DFT results

- Y3AgN (yttrium silver nitride) (Pm-3m, no. 221), (310) slab: r2SCAN meta-GGA (remark: perhaps lowered by a distortion) surface energy γ 1.16 J m-2
- TmMn6Ge6 (thulium manganese germanide) (P6/mmm, no. 191), (10-10) slab: r2SCAN meta-GGA energy of oxygen adsorption with the regularized-restored SCAN (r²SCAN) functional -1.40 eV, energy of nitrogen adsorption with the regularized-restored SCAN (r²SCAN) functional -1.43 eV, E_ads(N) − E_ads(O) (r2SCAN) -0.028 eV